Computed values

| Formula | Space group | Case | Theory | Remark | Result |
|---|---|---|---|---|---|
| Ba4Co2AuZn | P-6m2, hexagonal | - | SevenNet-0 (machine-learned potential) | - | bulk modulus 10 GPa |
| HfZr6In | Cmmm, orthorhombic | ordered, space group P4/mmm | DFT (PBEsol) | doubtful: it relaxed to a cell whose proportions differ from the given one's by over 8% | mean atomic volume 22 Å^3/atom |
| Hf2Ti2NbN5 | R-3m, rhombohedral | biaxially strained by +2.4% in the (0001) plane | DFT-LDA | - | calculated VBM–CBM gap 0.0 eV |
| La2Ni17 | R-3m | - | DFT (PBEsol) | - | bulk modulus 168 GPa |